First-principles data

With r²SCAN+rVV10, we obtain for the band of the C-C stretch of CH2 bonded to two C (mixed with the rock of CH2 bonded to two C; the 2nd highest in wavenumber of 4 such; one mode per cell) at the reacting site after the step O-H* + Ir(EtCp)(cod) → O-Ir(cod)* + EtCpH (cod = 1,5-cyclooctadiene) on α-cristobalite SiO2(101) with 4.9 single silanols per nm² (1.6 nm² cell) (remark: the product may have lower forms) an avg. bond length (stretching bonds) of 1.528 Å, a longitudinal interatomic force constant (Cartesian IFC) of the bond of 17.2 eV/Å² and a relative contribution of the named vibration to the band of 28 %.